intermetallic Mg$_{2}$Ag$_{2}$In (P4/mbm) by r2SCAN meta-GGA (remark: doubtful) -> density of states within about 0.2 eV of the Fermi level 0.220 states/eV per atom
InGa3Al2As6 (P1), Hg substituting for In, 1 in 4 by r2SCAN meta-GGA (remark: doubtful) -> substitution energy 1.54 eV
lanthanum cobalt germanide (LaCoGe$_{3}$) (I4mm), (100)-oriented surface, d$_{slab}$ = 4.3 Å by HSE03 -> calculated band gap 0.00 eV; vs measured: bulk LaCoGe3 (I4mm): band gap = 0 eV (a metal, no gap)
yttrium tetraboride (P4/mbm), Br-for-B substitution (site 2 of 3), 1/32 substitution by GGA-PBEsol -> density of states within about 0.4 eV of the Fermi level 0.161 states/eV per atom
magnesium rhodium silicide (MgRhSi$_{2}$) (Cmcm), (010)-oriented surface, d$_{slab}$ = 4.5 Å by DFT-LDA -> work function 4.50 eV
lanthanum zinc chromium oxide (La$_{2}$ZnCrO$_{6}$) (R$\bar{3}$), (11$\bar{2}$0)-oriented surface, d$_{slab}$ = 5.5 Å by HSE06 hybrid DFT -> ionization energy 5.96 eV
Sn2TeSe6, neutral Te-on-Sn antisite in a sheet, 27-atom cell, from the pure elements by GGA-PBEsol -> formation energy 1.11 eV
intermetallic AgCuAl$_{3}$ (P$\bar{3}$m1), In-for-Ag substitution, 1/8 substitution by DFT-LDA (remark: doubtful: it includes the strain energy of another functional's geometry) -> substitution energy 1.64 eV
tantalum vanadium carbide (Ta$_{4}$V$_{2}$C$_{3}$) (P3m1), Hf-for-Ta substitution (site 3 of 4), 1/16 substitution by PET-OMat-S (machine-learned potential) -> substitution energy 0.15 eV
bismuth tellurium chloride (P6$_{3}$mc), 2D slab, 3-layer by r2SCAN+D3(BJ) -> mean distance to the nearest neighbour 2.968 Å, height between the outermost atoms 16.03 Å, mean spacing of the layers 6.335 Å
2H-tungsten(IV) sulfide (P6$_{3}$/mmc), Pb-for-W substitution, 1/8 substitution by r2SCAN+rVV10 (remark: doubtful: the moment doesn't fit the electron count, so bands are partly filled on this k-mesh) -> net spin moment of the cell 1.019 μB, largest spin moment on one atom 0.185 μB
ScTe2 (C2/m), In substituting for Sc, 1 in 10 by r2SCAN+SOC (remark: doubtful: it includes the strain energy of another functional's geometry) -> substitution energy 3.15 eV
intermetallic ScHfPtPd (F$\bar{4}$3m), neutral Sc vacancy, supercell size: 32 atoms, reference: pure elements by GGA-PBEsol -> formation energy 2.27 eV
La2Cu5Au (Amm2) by GGA-PBEsol -> formation energy -0.16 eV per atom
intermetallic TaMn$_{4}$Rh (F$\bar{4}$3m), Ru-for-Rh substitution, 1/4 substitution by r2SCAN meta-GGA -> substitution energy 0.11 eV
MgAuZn2 (I-4m2) by DFT-LDA -> density of states within about 0.2 eV of the Fermi level 0.249 states/eV per atom, mean Fermi velocity 10.87 10⁵ m/s